Simulation summary

We ran harmonic transition-state theory on rev-vdW-DF2 on dissociation of adsorbed CH3C(O)CHC(CH2)O into CH3CCHC(CH2)O* and O* on Al-terminated θ-CuAl2(001) (remark: this method missed its lab check on barriers) and found that its base-10 logarithm of the forward reaction rate constant in s⁻¹ at 200 °C is 10.8, its base-10 logarithm of the forward reaction rate constant in s⁻¹ at 300 °C is 11.3, its base-10 logarithm of the forward reaction rate constant in s⁻¹ at 400 °C is 11.6 and its log10 of the reverse rate constant in s⁻¹ at 300 °C, per site at unit coverages is 0.8.

When the dissociation of adsorbed SiCl2CH3 into adsorbed SiClCH3 and Cl on Cu(111) is calculated with harmonic transition-state theory on RPBE//rev-vdW-DF2, the base-10 logarithm of the forward reaction rate constant in s⁻¹ at 200 °C is 8.9, the base-10 logarithm of the forward reaction rate constant in s⁻¹ at 300 °C is 9.6, the base-10 logarithm of the forward reaction rate constant in s⁻¹ at 400 °C is 10.0 and the log10 of the reverse rate constant in s⁻¹ at 300 °C, per site at unit coverages is 10.4.